Calculated properties

AgHgS (space group C2/m) was studied in r²SCAN+rVV10, where its V/N equals 23 A^3/atom.